Calculated properties

- amorphous InGaZnO4 with 6.9 OH per nm², F atom (in a molecule with no bond to the surface; bonded to H; accepting 2 H bonds from O, donating an H bond to O) of intact adsorbed HF, coverage 0.86 per nm²: r2SCAN+rVV10 (remark: one small patch, and a learned potential made the glass; the surface is metastable, as it has a lower form; at best metastable, as a reacted form is lower; a bond of the surface opens) F–H bond length 1.07 Å, shortest H-bond length H···A (accepted from O) 1.79 Å, d(H···O) of the donated H-bond 1.30 Å, perpendicular height above the outermost heavy atom of the adsorbate-free substrate 0.0 Å